Simulation summary

| Compound | Symmetry | Method | Result | experimental value |
|---|---|---|---|---|
| O6OsPbTl2 | R-3, rhombohedral | HSE06 | calculated E_gap 0.56 eV | - |
| Pd3Ti | I4/mmm, tetragonal | r2SCAN | mass density 10.19 g/cc; formation energy with respect to competing phases 38 meV atom⁻¹; DOS(E_F) 0.43 per eV per atom | - |
| F3GeH4N | R3m, rhombohedral | r2SCAN | total magnetic moment per atom 0.00 μB/atom | - |
| Nb2GeC MAX phase | P63/mmc | r2SCAN | volume 14.3 Å³ per atom | - |
| sodium rhodanide | Pmn2_1, orthorhombic | r2SCAN, of the electrons alone, at long wavelengths | refr. index 1.658; birefringence 0.263 | - |
| MgAl2Te4 | R-3m | HSE06 | calculated E_gap 1.35 eV | - |
| As2BaCu6 | P4/mmm, tetragonal | r2SCAN | total magnetic moment per atom 0.00 μB/atom | - |
| HgNa2Sn | Cmcm, orthorhombic | r2SCAN+rVV10 | formation enthalpy -0.25 eV per atom | - |
| S4Sc3 | Pm-3m, cubic | r2SCAN+rVV10 | formation enthalpy -2.13 eV per atom | - |
| Ag2CuS4Sb | Pmn2_1, orthorhombic | r2SCAN | volume 22.4 Å³ per atom | - |
| ThPt | Cmcm | PBEsol | formation enthalpy -1.15 eV per atom | - |
| Hf3HgN | Pm-3m | r2SCAN | total magnetic moment per atom 0.05 μB/atom | - |
| CaO3Os | Cmcm, orthorhombic | r2SCAN | calculated smallest direct gap 0.56 eV | - |
| CdIn3Sb4 | P-43m, cubic | r2SCAN+rVV10 | formation enthalpy -0.11 eV per atom | - |
| GeInRb | P6_3/mmc, hexagonal | r2SCAN+rVV10 | formation enthalpy -0.22 eV per atom | - |
| niobia | P4_12_12, tetragonal | an independent-particle absorption spectrum (r2SCAN, shifted to HSE06's gap) | birefringence (λ = 589 nm) 0.071; 589 nm refractive index 2.23; calculated absorption onset offset E_onset − E_g 0.99 eV | Nb2O5 (B, C2/c): refractive index 2.64 (at 632.8 nm) |